{"formula": "Sn₇Si", "sg": "P-43m", "xc": "PBE", "crystallographic density Dx [g cm⁻³]": 5.200, "average distance from each atom to its closest neighbor [angstrom]": 2.751, "unit-cell parameter a [angstrom]": 6.498, "Sn-site bond length averaged over the 4 nearest neighbours [angstrom]": 2.834}
{"formula": "Li₂SbNbO₆", "sg": "R-3", "xc": "PBE", "crystallographic density Dx [g cm⁻³]": 4.981, "average distance from each atom to its closest neighbor [angstrom]": 1.984, "unit-cell parameter a [angstrom]": 5.197, "unit-cell edge length c [angstrom]": 13.87, "Sb-site bond length averaged over the 6 nearest neighbours [angstrom]": 2.010}
{"formula": "Al₃Zn", "sg": "Pm-3m", "xc": "PBE", "crystallographic density Dx [g cm⁻³]": 3.738, "average distance from each atom to its closest neighbor [angstrom]": 2.843, "unit-cell parameter a [angstrom]": 4.021, "Al-site bond length averaged over the 12 nearest neighbours [angstrom]": 2.843}
{"formula": "D022 ZrAl₃", "sg": "I4/mmm", "xc": "PBEsol", "crystallographic density Dx [g cm⁻³]": 4.133, "average distance from each atom to its closest neighbor [angstrom]": 2.780, "unit-cell parameter a [angstrom]": 3.931, "unit-cell edge length c [angstrom]": 8.953, "Al-site bond length averaged over the 12 nearest neighbours [angstrom]": 2.912, "measured": "ZrAl3 (tetragonal, I4/mmm): density 4.1 g/cm³"}
{"formula": "TiZn₂", "sg": "P6₃/mmc", "xc": "PBE", "remark": "doubtful", "crystallographic density Dx [g cm⁻³]": 6.502}
{"formula": "Cd₃P₂", "sg": "Ia-3", "xc": "r2SCAN", "crystallographic density Dx [g cm⁻³]": 5.589, "average distance from each atom to its closest neighbor [angstrom]": 2.559, "unit-cell parameter a [angstrom]": 12.38, "Cd-site bond length averaged over the 4 nearest neighbours [angstrom]": 2.683, "measured": "Cd3P2 (tetragonal Zn3P2 type, P42/nmc): density 5.6 g/cm³ (X-ray)"}
{"formula": "B2 NbRu", "xc": "PBE", "crystallographic density Dx [g cm⁻³]": 10.12, "average distance from each atom to its closest neighbor [angstrom]": 2.745, "unit-cell parameter a [angstrom]": 3.169, "Nb-site bond length averaged over the 8 nearest neighbours [angstrom]": 2.745, "measured": "a = 3.185 Å (β austenite, B2, high-temperature phase)"}
{"formula": "alpha-Ca", "xc": "PBE", "crystallographic density Dx [g cm⁻³]": 1.574, "average distance from each atom to its closest neighbor [angstrom]": 3.910, "unit-cell parameter a [angstrom]": 5.530, "Ca-site bond length averaged over the 12 nearest neighbours [angstrom]": 3.910, "measured": "density 1.54 g/cm³ (given as relative density), a = 5.588 Å (α, 299 K)"}
{"formula": "SiSb₂O₇", "sg": "P6₃/m", "xc": "PBE", "crystallographic density Dx [g cm⁻³]": 4.200, "average distance from each atom to its closest neighbor [angstrom]": 1.832, "unit-cell parameter a [angstrom]": 5.129, "unit-cell edge length c [angstrom]": 13.31, "Sb-site bond length averaged over the 4 nearest neighbours [angstrom]": 1.904}
{"formula": "Al₃GaBi₄", "sg": "P-43m", "case": "+0.5% biaxial strain in the (001) plane", "xc": "PBEsol", "crystallographic density Dx [g cm⁻³]": 6.386, "average distance from each atom to its closest neighbor [angstrom]": 2.750, "minimum distance from Al to its nearest neighbors [angstrom]": 2.752, "longest Al–neighbour distance in the first coordination sphere [angstrom]": 2.753, "out-of-plane strain normal to (001) [%]": -0.565}
{"formula": "hcp Ir", "xc": "PBEsol", "crystallographic density Dx [g cm⁻³]": 22.56, "average distance from each atom to its closest neighbor [angstrom]": 2.707, "unit-cell parameter a [angstrom]": 2.722, "unit-cell edge length c [angstrom]": 4.408, "shortest interatomic distance involving Ir [angstrom]": 2.707, "measured": "Ir (cubic, Fm-3m): density 22.5 g/cm³"}
{"formula": "KNbO3", "sg": "Pm-3m", "xc": "PBEsol", "crystallographic density Dx [g cm⁻³]": 4.724, "average distance from each atom to its closest neighbor [angstrom]": 2.157, "unit-cell parameter a [angstrom]": 3.985, "K-site bond length averaged over the 12 nearest neighbours [angstrom]": 2.818, "measured": "density 4.634 g/cm³ (cubic perovskite, calculated from crystal structure), a = 4.01 Å (perovskite)"}
{"formula": "MoAs", "sg": "P6₃/mmc", "xc": "PBE", "crystallographic density Dx [g cm⁻³]": 8.681, "average distance from each atom to its closest neighbor [angstrom]": 2.564, "unit-cell parameter a [angstrom]": 3.343, "unit-cell edge length c [angstrom]": 6.752, "As-site bond length averaged over the 6 nearest neighbours [angstrom]": 2.564}
{"formula": "NiTa₂P₃F₃", "sg": "Cm", "xc": "PBE+D3(BJ)", "crystallographic density Dx [g cm⁻³]": 6.566, "average distance from each atom to its closest neighbor [angstrom]": 2.152, "unit-cell parameter a [angstrom]": 13.51, "cell parameter along the b axis [angstrom]": 2.719, "unit-cell edge length c [angstrom]": 8.715, "interaxial angle β in the conventional cell [°]": 115.7}
{"formula": "W₃CrO₁₂", "sg": "P4/mmm", "xc": "PBEsol", "crystallographic density Dx [g cm⁻³]": 6.198, "average distance from each atom to its closest neighbor [angstrom]": 1.865, "unit-cell parameter a [angstrom]": 7.515, "unit-cell edge length c [angstrom]": 3.774, "Cr-site bond length averaged over the 6 nearest neighbours [angstrom]": 1.848}
{"formula": "Ni₃C", "sg": "Pnma", "xc": "LDA", "remark": "doubtful", "crystallographic density Dx [g cm⁻³]": 8.962, "unit-cell parameter a [angstrom]": 4.840, "cell parameter along the b axis [angstrom]": 6.596, "unit-cell edge length c [angstrom]": 4.367, "measured": "Ni3C (R-3c): density 7.957 g/cm³ (298 K)"}